DFT results

güggenite (MgCu$_2$O$_3$), Na$_\text{Cu}$, 12.5% Na | PBEsol | near-Fermi-level density of states (DOS, window half-width ≈ 0.4 eV): 0.358 states/eV per atom
MgTi3C (Pm-3m), Pb substituting for Mg, 1 in 7 | PET-OMat-S (machine-learned potential) | substitution energy E$_{sub}$: -0.97 eV
monoclinic Al5 As2 N3 (C2, #5) | LDA | calculated electronic band gap: 0.94 eV
ordered Zr$_{0.5}$Ti$_{0.5}$I$_2$, free-standing 2D crystal | r²SCAN+D3(BJ)-ATM | EA: 3.98 eV
orthorhombic Ba3 Ge16 Ir4 (Fmmm, #69), Sr$_\text{Ba}$ (18-fold site), 1 in 6 | PBEsol | substitution energy E$_{sub}$: 0.34 eV
orthorhombic Au1 Ca4 N2 Sn1 (110) surface (Amm2, #38), 7.1 Å film | HSE06 (remark: doubtful: it includes the strain energy of another functional's geometry) | surface energy γ: 0.99 J m-2
tetragonal Ga3 Ir1 La1 (I4mm, #107) | r²SCAN | near-Fermi-level density of states (DOS, window half-width ≈ 0.2 eV): 0.550 states/eV per atom
monoclinic ordered PtS$_{1.5}$Se$_{0.5}$ (Pm, #6), neutral Va$_\text{Pt}$ (next to 5 S and 1 Se), 24-atom cell | r²SCAN+D3(BJ) (remark: doubtful: the cell, or its vacuum, may be too small for this result) | calculated HOMO-LUMO energy gap ΔE$_{HL}$: 0.000 eV
monoclinic As1 Ga1 In1 N1 (Cm, #8) | PBEsol (remark: without LO-TO splitting) | maximum zone-center phonon frequency (no LO-TO splitting): 506 1/cm
vacancy-ordered double perovskite Rb$_2$SnBr$_6$ | rev-vdW-DF2 | cell volume per atom: 34.0 Å³ per atom
cubic Hf1 Mo1 Rh1 Zr1 (F-43m, #216), Ag$_\text{Rh}$, 1 in 8 | PBEsol | near-Fermi-level density of states (DOS, window half-width ≈ 0.4 eV): 0.759 states/eV per atom
monoclinic Al4 Fe8 U1 (C2/m, #12), Sn$_\text{Al}$, 1 in 8 | PBEsol (remark: doubtful) | cell parameter a: 9.690 angstrom | b lattice parameter: 8.434 angstrom | unit cell dimension c: 4.756 angstrom | mean dopant-site bond length (CN = 14): 2.784 angstrom | per-atom volume change ΔV/V$_0$: 2.808 %
La8Al2Ge (C2/m) | r²SCAN | E$_{form}$: -0.34 eV per atom
monoclinic Ga1 Ge1 N1 Sr2 (P2$_1$/m, #11) | PET-OMat-S (machine-learned potential) | E$_{form}$: -0.68 eV per atom
monoclinic Bi1 O4 Y1 (001) surface (P2/c, #13), 8.2 Å film | HISS (remark: doubtful: it includes the strain energy of another functional's geometry) | surface energy γ: 1.06 J m-2
Hf1 S6 Sn1 Zr1, free-standing 2D crystal | r²SCAN | cell parameter a: 6.374 angstrom | thickness between the outermost atoms: 2.893 angstrom
trigonal ordered In$_{0.75}$Ga$_{0.25}$As (P3m1, #156), neutral Ga$_\text{In}$ (site 2 of 3), 32-atom cell, from the pure elements | r²SCAN | formation energy E$_f$: -0.04 eV
monoclinic Ba2 Pt3 (C2/c, #15) | BEEF-vdW | near-Fermi-level density of states (DOS, window half-width ≈ 0.4 eV): 0.378 states/eV per atom
GaAlBAs3 (Imm2), (010) surface, 11.3 Å film | HSE03 | EA: 4.45 eV
La3RhAg2In3 (P31m) | r²SCAN | near-Fermi-level density of states (DOS, window half-width ≈ 0.4 eV): 0.836 states/eV per atom
triclinic ordered GaSe$_{0.375}$S$_{0.625}$ (P1, #1) | TASK | calculated largest E$_g$ near the Fermi energy: 2.408 eV | calculated HOMO-LUMO energy gap ΔE$_{HL}$: 2.408 eV
rhombohedral As1 La8 P3 Te4 (R-3m, #166) | PBEsol | near-Fermi-level density of states (DOS, window half-width ≈ 0.4 eV): 0.413 states/eV per atom
monoclinic ordered In$_{0.6}$Ga$_{0.4}$P (C2, #5) | PET-OMat-S+D3(BJ) (machine-learned potential) | wavenumber of the lowest-lying optical phonon at the Brillouin zone centre (negative if imaginary): 79.42 1/cm
orthorhombic Au2 Ba1 Ge1 Te4 (010) surface (I222, #23), 7.9 Å film | HSE06 | surface energy γ: 0.10 J m-2